DFT results

Within hybrid DFT (HSE06), a film, in (100) orientation, of Mg4CuZn (≈13 Å thick, Mg → In substitution at the outermost Mg sites) is found to have a calculated band gap of 0.00 eV.

Within hybrid DFT (HSE06), an AgCu3In(001) slab [No. 2] (12.1 Å thin film) is found to have a calculated band gap of 0.00 eV.

The (010) surface of B3PAsSb [Cm] (3.4 Å film) was studied in DFT (r2SCAN), where its calculated band gap equals 1.36 eV.

Within N12, the (11-20) surface of RaCa2Sb2 [P-3m1] (10.3 Å film) is found to have a calculated band gap of 1.13 eV.